Simulation summary

HSE06 hybrid DFT run on SmTlSe2 (R-3m), (11-20) surface, 4.2 Å film (remark: doubtful) finished: conduction band minimum below the vacuum level = 4.0 eV
HISS run on tetragonal K2OsO2Cl4 (101) surface (I4/mmm), 10.8 Å slab finished: conduction band minimum below the vacuum level = 3.7 eV
HISS run on pyrite-type PdN2 (001) surface, 9.7 Å slab finished: conduction band minimum below the vacuum level = 3.8 eV
HSE06 hybrid DFT run on Sn2Ge3Te5 (Cm), (010) surface, 4.3 Å film finished: conduction band minimum below the vacuum level = 3.8 eV
r2SCAN meta-GGA run on orthorhombic CdSnO3 (001) surface, 11.0 Å slab finished: conduction band minimum below the vacuum level = 5.6 eV
DFT-LDA run on SnSSe (C2/c), sheet, 3 layers finished: conduction band minimum below the vacuum level = 5.5 eV
r2SCAN-L run on RbGeF2Cl (P21/m), (010) surface, 18.0 Å film finished: conduction band minimum below the vacuum level = 2.2 eV
r2SCAN meta-GGA run on monoclinic Ga4AlP4Sb (010) surface (Cm), 3.9 Å slab finished: conduction band minimum below the vacuum level = 3.6 eV
HSE06 hybrid DFT run on orthorhombic Sr2ZrO4 (010) surface (Pbam), 15.3 Å slab finished: conduction band minimum below the vacuum level = 1.0 eV
MVS run on tetragonal B4CO4 (110) surface (I-4), 4.0 Å slab finished: conduction band minimum below the vacuum level = 3.5 eV
optB88-vdW run on monoclinic TaO2 (010) surface (P21/c), 9.6 Å slab finished: conduction band minimum below the vacuum level = 4.2 eV
r2SCAN+D3(BJ)-ATM run on monoclinic RhTeBr (C2/m), 2D sheet, 2-layer slab finished: conduction band minimum below the vacuum level = 4.4 eV
mBEEF run on LiInSi2O6 clinopyroxene (001) surface, 5.1 Å slab finished: conduction band minimum below the vacuum level = 4.6 eV
DFT (PBEsol) run on orthorhombic TeO2 (010) surface (Ima2), 13.1 Å slab finished: conduction band minimum below the vacuum level = 4.3 eV
DFT (PBEsol) run on Pb2SSe (I41/amd), (110) surface, 8.5 Å film finished: conduction band minimum below the vacuum level = 3.5 eV
r2SCAN+rVV10 run on orthorhombic Ga3As2Sb (110) surface (Cmc21), 12.1 Å slab finished: conduction band minimum below the vacuum level = 3.9 eV